Task: estimate the PBEsol ΔSCF on r2SCAN+rVV10 geometries result for an Al atom (in C2H6Al; bonded to 2 C, and to 2 O of the surface) of reacted AlMe3 (split into C2H6Al (on O) and CH3 (on Al)) on a-Al2O3 functionalized with OH at 7.2 groups/nm² (coverage 0.90 × 10¹⁴ cm⁻²) (remark: not checked against measurements; one small patch, and a learned potential made the glass; the surface is metastable, as it has a lower form; other products may be lower).
Answer: core-level Al 2p3/2 binding-energy shift (relative to Al bonded to 3 C in gaseous AlMe3) -1.13 eV

Q: What does PBEsol ΔSCF on r2SCAN+rVV10 geometries give for a surface Al atom (bonded to 3 N, and to F of the adsorbate; 0.2 Å below the adsorbate-free surface's top heavy atom; one of 2 alike) beside intact adsorbed SiF4 on bare AlN (10-10) substrate (coverage 1.08 × 10¹⁴ cm⁻²) (remark: its lab check passed, but had no case like this; at best metastable, as a reacted form is lower)?
A: The core-level Al 2p3/2 binding-energy shift (relative to the substrate's own line) is 0.87 eV.

Task: estimate the PBEsol ΔSCF on r2SCAN+rVV10 geometries result for a surface Al atom (bonded to 6 Ru and 3 Al, and to S of the adsorbate; 0.1 Å above the adsorbate-free surface's top heavy atom) beside intact adsorbed SOCl2 on bare RuAl (110) substrate (coverage 1.00 × 10¹⁴ cm⁻²) (remark: its lab check passed, but had no case like this; partly dissociated, with a bond stretched by over 18%; at best metastable, as a reacted form is lower).
Answer: core-level Al 2p3/2 binding-energy shift (relative to the substrate's own line) 0.42 eV

Q: What does RPBE ΔSCF on r2SCAN+rVV10 geometries give for a surface Al atom (bonded to 6 Ni and 4 Al, and to C of the adsorbate; level with the adsorbate-free surface's top heavy atom; one of 2 alike) beside intact adsorbed CF on bare NiAl (110) substrate (coverage 1.08 × 10¹⁴ cm⁻²) (remark: its lab check passed, but had no case like this; at best metastable, as a reacted form is lower)?
A: The core-level Al 2p3/2 binding-energy shift (relative to the substrate's own line) is 0.10 eV.